harmonic transition-state theory on RPBE//rev-vdW-DF2 predicts that the reaction MoCl5* → MoCl4* + Cl* on Mo(321) precovered with 7.2 CO per nm² (1.11 nm² cell) (remark: the layer rearranges into a higher form than its reference, and a lower one may exist; it may split as it lands; may be too fast, as any rise to the separated fragments isn't counted) has a base-10 logarithm of the forward reaction rate constant in s⁻¹ at 200 °C of 9.6, a base-10 logarithm of the forward reaction rate constant in s⁻¹ at 300 °C of 10.1 and a base-10 logarithm of the forward reaction rate constant in s⁻¹ at 400 °C of 10.5.
harmonic transition-state theory on rev-vdW-DF2 predicts that Ir(CH2CHCH2)3(a) → Ir(CH2CHCH2)2(CH2CCH2)(a) + H(a) on the Ir(111) surface with a preadsorbed oxygen density of 5.0 atoms/nm² (surface cell area 1.61 nm²) (remark: this method missed its lab check on clean surfaces' barriers; may be too fast, as any rise to the separated fragments isn't counted) has a base-10 logarithm of the forward reaction rate constant in s⁻¹ at 200 °C of 9.4, a base-10 logarithm of the forward reaction rate constant in s⁻¹ at 300 °C of 10.1 and a base-10 logarithm of the forward reaction rate constant in s⁻¹ at 400 °C of 10.6.
harmonic transition-state theory on RPBE//rev-vdW-DF2 gives the reaction Rh(C2H4)2(Cp)* → Rh(C2H4)2* + (Cp)* on Rh(100) (remark: an adsorbate's ring lies on the surface, and has nearly left its metal; the barrier may be too low, as DFT didn't follow the whole path) a base-10 logarithm of the forward reaction rate constant in s⁻¹ at 200 °C of 12.0, a base-10 logarithm of the forward reaction rate constant in s⁻¹ at 300 °C of 12.1 and a base-10 logarithm of the forward reaction rate constant in s⁻¹ at 400 °C of 12.2.